Calculated properties

Q: What does PBEsol+D3(BJ) give for an ultrathin sheet of BiSb2GaTe6 (Cm) (3 layers) (remark: doubtful)?
A: The VBM depth below vacuum is 4.8 eV.

Q: What does HISS give for a thin film exposing the (001) face of RbTiSe2 (about 8 Å thick (on the ordered crystal's own axes), with Te for the outermost Se)?
A: The VBM depth below vacuum is 5.9 eV.